Simulation summary

Compound & Space group & Functional & Result \\
\hline
Bi6ZnO4(AsO4)4 & P1 & DFT (r2SCAN) & me* (13° from [100]) 0.65 m_0; electron effective mass at 18° from [01−1] 1.3 m_0; electron effective mass m* along a direction tilted 12° from the reciprocal axis b* 4.6 m_0 \\
C17H15N3O3 & Cc & r²SCAN+rVV10 & electron mass parallel to the a-axis 3.4 m_0; electron mass parallel to the b-axis 5.7 m_0 \\
BaInAlF6 & P3m1 & DFT (r2SCAN) & in-plane electron effective mass m*ab 1.6 m_0; electron effective mass along [001] 0.67 m_0 \\
InHfF5 & P21/c & DFT (r2SCAN) & electron mass parallel to the b-axis 0.73 m_0; effective electron mass at 3° to the c direction 3.8 m_0; electron eff. mass (3° off the (100) normal) 16 m_0 \\
FeSb2F12 & P-1 & r²SCAN+U+rVV10 & electron effective mass m* along a direction tilted 10° from the reciprocal axis b* 0.72 m_0; electron effective mass at 23° from [10−1] 0.76 m_0; electron effective mass at 10° from [101] 0.79 m_0 \\
C6H18Mn2O16 & P-1 & r²SCAN+U+rVV10 & electron effective mass at 17° from [101] 5.4 m_0; conduction-band effective mass at 4° to the b direction 14 m_0 \\
Ba4LaIr3O12 & C2/m & DFT (r2SCAN) & electron mass parallel to the a-axis 1.3 m_0; electron mass parallel to the b-axis 9.9 m_0 \\
ThCr2Si2-type RbCo2Se2 & I4/mmm & DFT (r2SCAN) & in-plane electron effective mass m*ab 5.3 m_0; electron effective mass along [001] 15 m_0 \\